Relaxed structures from a DFT study of SiH3N(CH3)2 adsorbed on Si-terminated tetragonal MoSi2(112) precovered with 4.0 PF3 per nm²

They can include metastable forms and reference structures, such as a clean host or a free molecule. Learned potentials proposed many of the starting structures, and made any amorphous part.

A slab (C2F15H9Mo24NP5Si61), relaxed in rev-vdW-DF2 with the first 48 atoms held:
117
Lattice="12.8556 0 0 -3.222 9.6417 0 0 0 30" pbc="T T F"
Si 3.178 3.18 6
Si 9.606 3.18 6
Si -0.039 6.394 6
Si 6.389 6.394 6
Si 3.172 9.608 6
Si 9.6 9.608 6
Si 5.609 2.397 6.673
Si 12.036 2.397 6.673
Si 2.392 5.611 6.673
Si 8.82 5.611 6.673
Si -0.825 8.825 6.673
Si 5.603 8.825 6.673
Mo 1.581 1.583 7.321
Mo 8.009 1.583 7.321
Mo 4.793 4.797 7.321
Mo 11.22 4.797 7.321
Mo 1.576 8.011 7.321
Mo 8.004 8.011 7.321
Si 3.982 0.769 7.968
Si 10.41 0.769 7.968
Si 0.765 3.983 7.968
Si 7.193 3.983 7.968
Si 3.977 7.197 7.968
Si 10.404 7.197 7.968
Si 3.196 3.199 8.641
Si 9.624 3.199 8.641
Si -0.02 6.413 8.641
Si 6.407 6.413 8.641
Si 3.191 9.627 8.641
Si 9.619 9.627 8.641
Mo 5.597 2.385 9.289
Mo 12.024 2.385 9.289
Mo 2.38 5.599 9.289
Mo 8.808 5.599 9.289
Mo -0.836 8.813 9.289
Mo 5.591 8.813 9.289
Si 1.57 1.571 9.937
Si 7.997 1.571 9.937
Si 4.781 4.785 9.937
Si 11.209 4.785 9.937
Si 1.564 7.999 9.937
Si 7.992 7.999 9.937
Si 4 0.787 10.609
Si 10.428 0.787 10.609
Si 0.784 4.001 10.609
Si 7.212 4.001 10.609
Si 3.995 7.215 10.609
Si 10.423 7.215 10.609
Mo 9.63 3.157 11.3
Mo -0.012 6.366 11.294
Mo 3.2 9.585 11.307
Mo 12.806 0.006 11.373
Mo 3.161 3.214 11.362
Mo 6.373 6.433 11.37
Si 11.972 2.462 11.787
Si 2.33 5.674 11.786
Si 5.545 8.887 11.79
Si 5.626 2.353 11.864
Si 8.838 5.569 11.892
Si -0.803 8.782 11.873
Si 1.734 1.506 12.547
Si 4.93 4.715 12.541
Si 8.16 7.933 12.546
Si 8.025 1.556 12.719
Si 11.235 4.768 12.723
Si 1.589 7.977 12.737
Mo 4.05 0.741 13.139
Mo 7.245 3.95 13.12
Mo -2.378 7.166 13.127
Mo 0.795 4.024 13.343
Mo 10.438 0.818 13.352
Mo 4.018 7.236 13.352
Si 9.556 3.164 13.869
Si -0.056 6.376 13.86
Si 3.141 9.596 13.875
Si -0.2 1.843 13.971
Si 2.997 5.084 13.984
Si 6.232 8.286 13.982
Si 3.217 2.829 14.083
Si 6.392 6.019 14.09
Si 9.623 9.226 14.125
Si 5.96 2.225 14.485
Si 9.204 5.418 14.492
Si -0.49 8.647 14.451
P 10.21 0.917 15.69
P 0.567 4.111 15.68
P 3.797 7.316 15.69
H -0.672 8.443 16.305
F 8.816 1.242 16.352
F -0.817 4.484 16.353
F 2.402 7.666 16.352
F 11.061 1.946 16.555
F 0.886 2.841 16.59
F 1.443 5.116 16.555
F 4.121 6.044 16.59
F 4.661 8.324 16.563
F 7.338 9.301 16.603
F 4.363 1.22 16.704
P 8.442 5.812 16.686
P 5.69 2.235 16.807
F 9.227 7.228 16.869
F 6.996 3.237 16.975
F 4.787 3.296 17.552
F 9.446 4.908 17.582
F 6.312 1.259 17.881
Si -0.537 8.769 17.893
H 2.012 0.446 18.003
H 0.927 8.698 18.083
H 0.351 6.326 18.846
H -1.258 5.552 18.91
N -1.271 7.674 18.972
H 9.825 8.807 19.245
C -0.653 6.392 19.29
H 9.603 7.045 19.396
C -2.565 7.88 19.605
H -0.555 6.279 20.385
H -2.441 7.953 20.7

A slab (C2F15H9Mo24NP5Si61), relaxed in rev-vdW-DF2 with the first 48 atoms held:
117
Lattice="12.8556 0 0 -3.222 9.6417 0 0 0 30" pbc="T T F"
Si 3.178 3.18 6
Si 9.606 3.18 6
Si -0.039 6.394 6
Si 6.389 6.394 6
Si 3.172 9.608 6
Si 9.6 9.608 6
Si 5.609 2.397 6.673
Si 12.036 2.397 6.673
Si 2.392 5.611 6.673
Si 8.82 5.611 6.673
Si -0.825 8.825 6.673
Si 5.603 8.825 6.673
Mo 1.581 1.583 7.321
Mo 8.009 1.583 7.321
Mo 4.793 4.797 7.321
Mo 11.22 4.797 7.321
Mo 1.576 8.011 7.321
Mo 8.004 8.011 7.321
Si 3.982 0.769 7.968
Si 10.41 0.769 7.968
Si 0.765 3.983 7.968
Si 7.193 3.983 7.968
Si 3.977 7.197 7.968
Si 10.404 7.197 7.968
Si 3.196 3.199 8.641
Si 9.624 3.199 8.641
Si -0.02 6.413 8.641
Si 6.407 6.413 8.641
Si 3.191 9.627 8.641
Si 9.619 9.627 8.641
Mo 5.597 2.385 9.289
Mo 12.024 2.385 9.289
Mo 2.38 5.599 9.289
Mo 8.808 5.599 9.289
Mo -0.836 8.813 9.289
Mo 5.591 8.813 9.289
Si 1.57 1.571 9.937
Si 7.997 1.571 9.937
Si 4.781 4.785 9.937
Si 11.209 4.785 9.937
Si 1.564 7.999 9.937
Si 7.992 7.999 9.937
Si 4 0.787 10.609
Si 10.428 0.787 10.609
Si 0.784 4.001 10.609
Si 7.212 4.001 10.609
Si 3.995 7.215 10.609
Si 10.423 7.215 10.609
Mo 3.175 3.192 11.261
Mo -0.051 6.403 11.294
Mo 6.412 6.371 11.312
Mo 3.201 9.619 11.283
Mo 9.628 9.586 11.32
Mo 9.605 3.217 11.372
Si 12.053 2.382 11.85
Si 5.516 2.457 11.803
Si 8.763 5.663 11.806
Si 2.41 5.602 11.853
Si -0.824 8.825 11.882
Si 5.58 8.778 11.861
Si 8.162 1.477 12.517
Si 1.642 1.568 12.65
Si -1.476 4.769 12.606
Si 1.613 7.99 12.588
Si 4.785 4.741 12.744
Si 8.026 7.984 12.706
Mo 4.006 0.759 13.106
Mo 10.468 0.747 13.166
Mo 0.834 3.997 13.171
Mo 4.01 7.2 13.189
Mo 7.213 3.991 13.332
Mo -2.368 7.291 13.386
Si 6.259 1.6 13.869
Si 3.224 3.007 13.916
Si 0.088 6.305 13.872
Si 6.369 6.345 13.87
Si 9.572 9.605 13.87
Si 9.592 2.863 14.04
Si 9.413 5.138 14.026
Si 2.799 5.327 14.323
Si -0.467 2.232 14.37
Si 5.877 8.632 14.392
Si -0.254 8.641 14.488
Si 2.739 9.008 14.497
P 6.894 3.825 15.654
P 10.117 7.411 15.712
F 5.459 4.043 16.299
F 8.63 7.258 16.259
P 1.209 8.51 16.386
F 7.249 2.501 16.478
H 1.517 3.503 16.627
F 7.671 4.798 16.648
H 2.563 4.931 16.58
F -2.424 8.674 16.636
P 11.752 2.137 16.699
F -2.085 6.324 16.669
P 5.634 8.208 16.793
F 4.589 0.28 17.112
C 1.749 4.425 17.196
H 0.88 5.099 17.17
F 2.336 7.619 17.154
F 10.488 1.376 17.254
F 11.438 3.568 17.257
F 5.021 6.842 17.261
F 4.63 9.226 17.439
F 0.108 7.955 17.45
F -0.043 1.667 17.759
F 6.795 8.337 17.842
H 2.81 2.175 18.077
H 4.128 3.363 18.247
N 2.148 4.124 18.532
C 3.141 3.062 18.643
H 0.685 6.01 19.582
H 3.265 2.769 19.695
Si 1.974 5.302 19.807
H 3.087 6.304 19.851
H 1.981 4.547 21.092

A slab (C2F15H9Mo24NP5Si61), relaxed in rev-vdW-DF2 with the first 48 atoms held:
117
Lattice="12.8556 0 0 -3.222 9.6417 0 0 0 30" pbc="T T F"
Si 3.178 3.18 6
Si 9.606 3.18 6
Si -0.039 6.394 6
Si 6.389 6.394 6
Si 3.172 9.608 6
Si 9.6 9.608 6
Si 5.609 2.397 6.672
Si 12.036 2.397 6.672
Si 2.392 5.611 6.672
Si 8.82 5.611 6.672
Si -0.825 8.824 6.672
Si 5.603 8.824 6.672
Mo 1.581 1.583 7.32
Mo 8.009 1.583 7.32
Mo 4.793 4.797 7.32
Mo 11.22 4.797 7.32
Mo 1.576 8.01 7.32
Mo 8.004 8.01 7.32
Si 3.982 0.769 7.968
Si 10.41 0.769 7.968
Si 0.765 3.983 7.968
Si 7.193 3.983 7.968
Si 3.977 7.197 7.968
Si 10.404 7.197 7.968
Si 3.196 3.199 8.641
Si 9.624 3.199 8.641
Si -0.02 6.413 8.641
Si 6.407 6.413 8.641
Si 3.191 9.627 8.641
Si 9.619 9.627 8.641
Mo 5.597 2.385 9.289
Mo 12.024 2.385 9.289
Mo 2.38 5.599 9.289
Mo 8.808 5.599 9.289
Mo -0.836 8.813 9.289
Mo 5.591 8.813 9.289
Si 1.57 1.571 9.937
Si 7.997 1.571 9.937
Si 4.781 4.785 9.937
Si 11.209 4.785 9.937
Si 1.564 7.999 9.937
Si 7.992 7.999 9.937
Si 4 0.787 10.609
Si 10.428 0.787 10.609
Si 0.784 4.001 10.609
Si 7.212 4.001 10.609
Si 3.995 7.215 10.609
Si 10.423 7.215 10.609
Mo 3.161 3.191 11.305
Mo 9.622 3.183 11.296
Mo -0.01 6.372 11.311
Mo 6.394 6.404 11.272
Mo 3.192 9.612 11.27
Mo 9.6 9.634 11.34
Si 11.961 2.428 11.799
Si 8.81 5.617 11.825
Si -0.809 8.806 11.825
Si 5.617 2.385 11.87
Si 2.383 5.633 11.863
Si 5.607 8.822 11.929
Si 1.702 1.544 12.597
Si 4.867 4.774 12.631
Si 8.008 1.549 12.714
Si 11.248 4.777 12.697
Si 1.62 8.002 12.695
Si 7.958 7.97 12.714
Mo 4.02 7.233 13.127
Mo 4.037 0.777 13.165
Mo 7.229 4.011 13.172
Mo -2.4 7.201 13.16
Mo 10.438 0.808 13.277
Mo 0.842 4.068 13.37
Si 3.28 3.052 13.893
Si 9.588 3.126 13.878
Si 6.449 6.349 13.879
Si -0.058 6.398 13.866
Si 3.218 9.552 13.871
Si -0.28 1.963 14.045
Si 9.584 9.339 13.975
Si 3.023 5.381 14.303
Si 9.121 5.431 14.33
Si -0.57 8.684 14.338
Si 5.936 2.23 14.386
Si 5.631 8.572 14.557
P 10.238 0.551 15.71
P 0.618 4.133 15.718
F 11.243 1.663 16.414
F -0.803 4.362 16.392
F 9.026 1.053 16.621
F 1.058 2.887 16.606
F 1.376 5.213 16.626
P -0.092 8.388 16.619
F 7.68 9.039 16.614
P 8.838 5.317 16.696
F 1.465 8.427 16.812
F 4.133 3.628 17.138
F 7.456 5.762 17.278
H 4.819 6.937 17.262
P 5.09 2.378 17.45
F 9.096 4.003 17.5
F 9.773 6.304 17.475
F -0.494 9.631 17.498
F -0.459 7.243 17.634
F 6.359 3.219 17.921
H 6.688 0.421 18.141
H 3.273 6.666 18.118
C 4.359 6.773 18.261
H 4.742 5.815 18.652
H 6.703 8.157 18.68
F 4.505 2.075 18.908
N 4.651 7.85 19.194
Si 3.565 9.172 19.36
C 6.057 7.95 19.553
H 2.187 8.645 19.59
H 6.398 7.002 20.007
H 6.208 8.752 20.288
H 7.251 0.376 20.495

A slab (F15Mo24P5Si60), relaxed in rev-vdW-DF2 with the first 48 atoms held:
104
Lattice="12.8556 0 0 -3.222 9.6417 0 0 0 30" pbc="T T F"
Si 3.178 3.18 6
Si 9.606 3.18 6
Si -0.039 6.394 6
Si 6.389 6.394 6
Si 3.172 9.608 6
Si 9.6 9.608 6
Si 5.609 2.397 6.673
Si 12.036 2.397 6.673
Si 2.392 5.611 6.673
Si 8.82 5.611 6.673
Si -0.825 8.825 6.673
Si 5.603 8.825 6.673
Mo 1.581 1.583 7.321
Mo 8.009 1.583 7.321
Mo 4.793 4.797 7.321
Mo 11.22 4.797 7.321
Mo 1.576 8.011 7.321
Mo 8.004 8.011 7.321
Si 3.982 0.769 7.968
Si 10.41 0.769 7.968
Si 0.765 3.983 7.968
Si 7.193 3.983 7.968
Si 3.977 7.197 7.968
Si 10.404 7.197 7.968
Si 3.196 3.199 8.641
Si 9.624 3.199 8.641
Si -0.02 6.413 8.641
Si 6.407 6.413 8.641
Si 3.191 9.627 8.641
Si 9.619 9.627 8.641
Mo 5.597 2.385 9.289
Mo 12.024 2.385 9.289
Mo 2.38 5.599 9.289
Mo 8.808 5.599 9.289
Mo -0.836 8.813 9.289
Mo 5.591 8.813 9.289
Si 1.57 1.571 9.937
Si 7.997 1.571 9.937
Si 4.781 4.785 9.937
Si 11.209 4.785 9.937
Si 1.564 7.999 9.937
Si 7.992 7.999 9.937
Si 4 0.787 10.609
Si 10.428 0.787 10.609
Si 0.784 4.001 10.609
Si 7.212 4.001 10.609
Si 3.995 7.215 10.609
Si 10.423 7.215 10.609
Mo 3.181 3.197 11.271
Mo -0.049 6.404 11.293
Mo 6.4 6.367 11.281
Mo 3.206 9.616 11.293
Mo 9.632 9.589 11.316
Mo 9.602 3.222 11.364
Si 5.52 2.456 11.798
Si 2.409 5.604 11.841
Si 8.752 5.686 11.799
Si 12.05 2.377 11.85
Si -0.823 8.822 11.884
Si 5.599 8.765 11.899
Si 8.159 1.486 12.514
Si 1.639 1.563 12.642
Si -1.477 4.768 12.599
Si 1.608 7.986 12.603
Si 4.809 4.765 12.73
Si 7.994 7.976 12.793
Mo 4.014 0.763 13.099
Mo 10.469 0.758 13.164
Mo 0.829 3.993 13.169
Mo 4.014 7.184 13.184
Mo 7.208 3.996 13.321
Mo -2.364 7.289 13.393
Si 6.246 1.64 13.884
Si 3.203 2.998 13.902
Si 0.082 6.3 13.878
Si 6.413 6.402 13.851
Si 9.581 9.613 13.86
Si 9.598 2.876 14.034
Si 9.41 5.143 14.006
Si 2.782 5.302 14.348
Si -0.471 2.236 14.383
Si 5.718 8.754 14.412
Si -0.233 8.632 14.485
Si 2.795 9.041 14.467
P 6.934 3.876 15.653
P 10.075 7.436 15.723
F 5.524 4.146 16.337
F 8.58 7.398 16.256
P 1.271 8.57 16.374
F 7.26 2.547 16.476
F 7.77 4.832 16.61
F -2.364 8.673 16.642
P 11.869 1.919 16.68
F 10.655 6.311 16.682
P 2.541 4.769 16.787
F 4.533 0.369 17.044
F 2.683 3.232 17.088
F 11.05 0.699 17.221
F 2.488 7.842 17.191
F 11.067 3.103 17.324
F 1.133 5.024 17.439
F 0.22 7.927 17.429
F 0.239 1.877 17.654
F 3.476 5.334 17.906
